DFT results

Task: estimate the r²SCAN+rVV10 with HSE06 band edges result for a LiPd(10-10)/Ho2O3(110) stack (remark: this method failed a lab check: a barrier's change between two metals on one substrate; 4f levels left out).
Answer: Φ_Bn 2.02 eV and Φ_Bp 3.51 eV

Task: estimate the r²SCAN+rVV10 with HSE06 band edges result for an YGa2(11-20)/SrCaSi(001) stack (remark: this method failed a lab check: a barrier's change between two metals on one substrate).
Answer: Φ_Bn 0.67 eV and Φ_Bp 0.17 eV

Q: What does r²SCAN+rVV10 with HSE06 band edges give for a PtSb(10-10)/KN3(112) stack (remark: this method failed a lab check: a barrier's change between two metals on one substrate)?
A: The Φ_Bn is 4.36 eV and the Φ_Bp is 1.16 eV.

Q: What does r²SCAN with HSE06 band edges give for the 3C-SiC(001)–PtGe2 interface (remark: this method failed its lab check)?
A: The Φ_Bn is 0.47 eV and the Φ_Bp is 1.75 eV.

Q: What does HSE give for GaN(0001) contacted by Pt(001), with hydrogen in an interstitial site at the interface (areal density 1.42 × 10¹⁴ cm⁻²) (remark: the cell has a built-in field; a lone dopant may differ; an idealized interface; the same calculation in r2SCAN failed its lab check on Si and Ge)?
A: The electron injection barrier at the contact is 2.02 eV and the Schottky barrier height to p-type material, φ_Bp is 1.18 eV.

Task: estimate the r²SCAN+rVV10 with HSE06 band edges result for the Ru(0001)/BaO-terminated BaTiO3(001) (cubic perovskite structure) interface.
Answer: Φ_Bn 2.35 eV

Q: What does r²SCAN with hybrid band edges give for amorphous Ge2Sc2O7 on 4H-SiC (remark: a learned potential made the glass; this method failed a lab check: barrier for electrons)?
A: The ΔE_c (barrier for electrons) is 0.291 eV.

Experiment gives Pd on GaP a Schottky barrier for electrons of 1.33 eV (single crystal, (100) face, 3.8e+17 carriers per cm³, 300 K, 20-45 A Pd interlayer under Au, chemically deposited, photoelectric threshold).
Q: What does r²SCAN with HSE06 band edges give for the GaP(110)–Pd interface (remark: this method failed a lab check: a barrier's change between two contacts on one III–V crystal; this method failed a lab check: a barrier's change between two nitrides or other such compounds on Si or Ge)?
A: The Φ_Bn is 1.29 eV and the Φ_Bp is 0.95 eV.

Task: estimate the r²SCAN+rVV10 with HSE06 band edges result for the Zn(0001)/TiO2(001) (anatase structure) interface.
Answer: Φ_Bn 0.07 eV

Q: What does r²SCAN with HSE06 band edges give for the AlGaAs2(001)–Ta2C interface (remark: this method failed its lab check)?
A: The Φ_Bn is 0.75 eV and the Φ_Bp is 0.99 eV.

Task: estimate the r²SCAN with HSE06 band edges result for the AlGaAs2(001)–IrSi interface (remark: this method failed a lab check: a barrier's change between two contacts on one III–V crystal; this method failed a lab check: a barrier's change between two nitrides or other such compounds on Si or Ge).
Answer: Φ_Bn 0.94 eV and Φ_Bp 0.80 eV

Q: What does r²SCAN+rVV10 with HSE06 band edges give for the Al(111)/LaOBr(001) (matlockite structure) interface?
A: The Φ_Bn is 1.41 eV.